Br2 Cl4 Pd3 in C2/m, no. 12 was studied in HSE06, where its theoretical min. direct gap equals 2.26 eV.
Na1 Se2 Tb1 in R-3m, no. 166 was studied in HSE06 (remark: 4f levels left out), where its theoretical min. direct gap equals 3.60 eV.
Within HSE06, barium yttrium oxide in Cmcm, no. 63 is found to have a theoretical min. direct gap of 4.44 eV.
α-manganese monosulfide was studied in HSE06, where its theoretical min. direct gap equals 3.53 eV and its mass per unit volume equals 4.10 g/cm3. When it is measured, the density is 3.99 g/cm³ (cubic, theoretical density).
B5 C1 N1 in C2, no. 5 was studied in HSE06, where its theoretical min. direct gap equals 2.78 eV.
Within HSE06+D3, Hg3S2I2 in I213 is found to have a theoretical min. direct gap of 2.61 eV, a mass per unit volume of 7.11 g/cm3 and an energy relative to the most stable decomposition products of 5 meV per atom. When Hg3S2I2 (phase not stated) is measured, the density is 6.76 g/cm³ (powder).
Within r2SCAN, beryllium dichloride in I2_13, no. 199 is found to have a theoretical min. direct gap of 7.64 eV.
Within HSE06, bismuthinite (bismuth trisulfide) is found to have a theoretical min. direct gap of 2.04 eV. In the lab, Bi2S3 (Pnma) shows a smallest direct gap of 1.7 eV (electrodeposited film).
Within HSEsol, Au3 K3 Sb2 in R-3m, no. 166 is found to have a theoretical min. direct gap of 1.48 eV, a theoretical Eg^SOC of 1.17 eV, a mass per unit volume of 6.62 g/cm3 and an energy relative to the most stable decomposition products of -34 meV per atom.
Within HSE06, NbSeIBr2 in P2/c is found to have a theoretical min. direct gap of 1.70 eV.
beryllium tetrafluoroborate in I-42d, no. 122 was studied in r2SCAN, where its theoretical min. direct gap equals 9.46 eV.
Al1 Be1 In1 S4 in I-4, no. 82 was studied in HSE06, where its theoretical min. direct gap equals 3.66 eV, its mass per unit volume equals 3.20 g/cm3 and its energy relative to the most stable decomposition products equals 35 meV per atom.
S6 Sc1 Tl1 Zr2 in P6_3/mcm, no. 193 was studied in HSE06, where its theoretical min. direct gap equals 2.56 eV.
Within HSE06, Be1 F1 H1 in Cmc2_1, no. 36 is found to have a theoretical min. direct gap of 7.13 eV.
Within HSE06, Ag1 Lu1 Te2 in R-3m, no. 166 is found to have a theoretical min. direct gap of 2.53 eV.
Cl2 H2 Si1 in Pbcn, no. 60 was studied in HSE06, where its theoretical min. direct gap equals 7.03 eV.
ordered Hg0.75Zn0.25Cl in C2/m, no. 12 was studied in r2SCAN+D4, where its theoretical min. direct gap equals 2.06 eV.
Within HSE06, F4 K1 Mo1 in Fdd2, no. 43 is found to have a theoretical min. direct gap of 4.19 eV.
Cu1 Lu1 Te2 in P3m1, no. 156 was studied in HSE06, where its theoretical min. direct gap equals 2.12 eV.
Within HSE06, LiLu2NbO6 in P21/c is found to have a theoretical min. direct gap of 5.23 eV.
Au1 Br6 Cs2 Na1 in I4/mmm, no. 139 was studied in HSEsol, where its theoretical min. direct gap equals 1.74 eV and its mass per unit volume equals 4.63 g/cm3.
Within r2SCAN+U, K1 O5 Sc1 V3 in Pm, no. 6 is found to have a theoretical min. direct gap of 1.58 eV.
Within r2SCAN, Al1 Cs1 F5 Li1 in P-6m2, no. 187 is found to have a theoretical min. direct gap of 6.77 eV.
Within r2SCAN+U, Gd6WO12 in R-3 is found to have a theoretical min. direct gap of 3.43 eV.